DFT results

the reaction RuO(Cp)* → Ru(Cp)* + O* on Ru(10-15)
functional: harmonic transition-state theory on RPBE//rev-vdW-DF2
log10 k_fwd (s⁻¹) at 200 °C: 10.8
log10 k_fwd (s⁻¹) at 300 °C: 11.1
log10 k_fwd (s⁻¹) at 400 °C: 11.4
log10 of the backward rate constant in site⁻¹ s⁻¹ at 300 °C and unit coverages: 4.1